Ti at the Σ11 (332)[1-10] symmetric tilt grain boundary in fcc Cu, substituting for Cu 0.7 Å from the boundary plane, one solute atom per 1.20 nm²; DFT (r2SCAN) (remark: this method missed its lab check); ΔE_seg (bulk Cu substitutional reference, negative = exothermic segregation) -0.10 eV
6-atom Mo cluster on the bare TiC(100) surface, putative global minimum, unreacted with the surface; RPBE (remark: the same calculation in r2SCAN+rVV10 missed its lab check; rests on an intact structure that is metastable against reacting with the surface); splitting energy into 3-atom + 3-atom adsorbed clusters 2.67 eV
metathesis reaction HfCl4 + SiH2Cl2 → HfHCl3 + SiHCl3 in the gas phase; PBE0-D3(BJ)//ωB97X-D3(BJ) (remark: not checked against measurements; a lower saddle may exist); singlet TS enthalpy at 298 K with respect to the isolated reactants (step 1 of 2) 89.6 kJ mol⁻¹
AlN(0001) slab with its topmost Al atoms present as 75% Al–NH2 and 25% Al–NH3, band of the N-H stretch of hydrogen-bonded NH3 bonded to Al (the higher in wavenumber of 2 such; 3 modes per cell), 1.0 nm² surface cell; DFT (PBEsol) (remark: the slab has an unscreened polarization field); intensity-weighted mean harmonic frequency 3053 cm⁻¹
free pair of neutral krypton and hafnium atoms, energetically most favorable electronic state identified; scalar-relativistic r²SCAN; highest occupied molecular orbital (HOMO) energy at r = 0.8 Å -3.93 eV; highest occupied molecular orbital (HOMO) energy at r = 0.9 Å -4.14 eV; highest occupied molecular orbital (HOMO) energy at r = 1 Å -4.34 eV; highest occupied molecular orbital (HOMO) energy at r = 1.1 Å -4.07 eV; highest occupied molecular orbital (HOMO) energy at r = 1.2 Å -4.15 eV; highest occupied molecular orbital (HOMO) energy at r = 1.3 Å -3.75 eV
amorphous SiO2 dried to 1.4 free OH per nm², with strained Si atoms exposed, reaction O-H* + HfCl4 → O-HfCl3* + HCl at a full inhibitor layer of aniline (bound by aniline → C6H6N* + H*; 1.4 per nm²), surface cell area 1.45 nm²; optB88-vdW//r²SCAN+rVV10 (remark: not checked against measurements; one patch of a glass that a learned potential made; the slab has a lower form); transition-state energy referenced to the reactants at infinite separation -0.61 eV; transition-state energy relative to the adsorbed state 0.57 eV; ΔETS = ETS(with inhibitor) − ETS(without inhibitor), best site on each surface -0.19 eV; adsorbed-product state energy with respect to the isolated reactants -1.09 eV; reaction energy from the separated reactants to the separated products -0.57 eV
dissociative electron ionisation of an isolated HfClBr3 molecule into HfClBr2⁺, atomic bromine and 2 outgoing electrons; CCSD(T)//ωB97X-D3(BJ) (remark: not checked against measurements); thermodynamic threshold (T = 0 K) 12.17 eV
gas-phase reaction SiCl2(CH3)2 → SiCl2CH3 + CH3; ωB97M(2)//PBE0-D3(BJ) (remark: not checked against measurements); ΔrH(298 K) 398.4 kJ mol⁻¹
reaction Mo(acac)* → Mo(CH3C(O)CHC(CH2)O)* + H* on Mo(321), acac: acetylacetonate; rev-vdW-DF2 (remark: this method missed its lab check); barrier height from the adsorbed reactant to the transition state 0.49 eV
formation of the WF4⁺/O⁻ ion pair in electron collisions with free WOF4 molecules; B2GP-PLYP-D3(BJ)//ωB97X-D3(BJ) (remark: not checked against measurements); thermodynamic threshold (T = 0 K) 14.92 eV
Y3Al5O12 garnet, point defect C(i); DFT (r2SCAN); nearest-neighbour distance dNN of C (neighbour: O), charge +4 1.26 Å; nearest-neighbour distance dNN of C (neighbour: O), charge +2 1.33 Å; nearest-neighbour distance dNN of C (neighbour: O), charge +1 1.34 Å; nearest-neighbour distance dNN of C (neighbour: O), charge -1 1.40 Å; nearest-neighbour distance dNN of C (neighbour: O), charge -2 1.52 Å
amorphous TiO2 with 4.1 OH per nm², HfI4 adsorbed, 1.46 nm² cell; transition-state theory on r²SCAN+rVV10 (remark: not checked against measurements; one patch of a glass that a learned potential made); activation energy for molecular desorption from the Arrhenius equation at 250 °C 2.13 eV; log10 of the prefactor of molecular desorption in s⁻¹ at 250 °C 18.6; common logarithm of k_des in s⁻¹ for the molecularly adsorbed species leaving intact at 150 °C -6.8; common logarithm of k_des in s⁻¹ for the molecularly adsorbed species leaving intact at 250 °C -2.0; common logarithm of k_des in s⁻¹ for the molecularly adsorbed species leaving intact at 350 °C 1.3; common logarithm of k_des in s⁻¹ for the molecularly adsorbed species leaving intact at 450 °C 3.7
zinc-blende CdS, point defect Ru(Cd); DFT (r2SCAN); QTAIM charge of the Ru atom with the defect in the +2 charge state 0.86 e; QTAIM charge of the Ru atom with the defect in the +1 charge state 0.80 e
2H-MoSe2, point defect Sb(Mo), each chemical potential set to the energy per atom of the pure element; hybrid DFT (HSE06) (remark: a hybrid suits this metal reservoir poorly; not checked against measurements); midgap formation energy 4.61 eV; thermodynamically stable charge state at EF = E_VBM + Eg/2 -1 e; formation energy in the 0 charge state with the Fermi level at the valence band maximum 4.84 eV; formation energy in the -1 charge state with the Fermi level at the valence band maximum 5.32 eV; formation energy in the -2 charge state with the Fermi level at the valence band maximum 6.72 eV
solid Dy(iPr-guan)3, molecular solid, space group: P-1, formula units per primitive cell: 2; r²SCAN-D4//rev-vdW-DF2 (remark: the same calculation in rev-vdW-DF2 missed its lab check on differences between like compounds); static sublimation energy without vibrational contributions 132.3 kJ mol⁻¹; solid-to-gas enthalpy change at 298 K 129.0 kJ mol⁻¹; D4 London dispersion contribution to the sublimation energy (no vibrations) 100.4 kJ mol⁻¹
CHF3 on a Si(100)-(2×1) slab whose dimer atoms each carry one F, molecularly adsorbed at 0.85 per nm²; r²SCAN+rVV10; net atoms-in-molecules (Bader) charge on the adsorbate -0.01 e; vacuum energy level shift on adsorption -0.13 eV